Simulation summary

When a Ge dopant on an As site (Ge_As) (site 3 of 4) in As2GaIn3P2 (space group #160) (1 out of 12) is calculated with DFT-r2SCAN, the substitution energy is 1.47 eV.
We ran DFT-r2SCAN on a Ba dopant on a Sr site (Ba_Sr) (15-fold site) in Al2Cu4Sr3 (space group #12) (1 out of 9) and found that its substitution energy is 0.24 eV.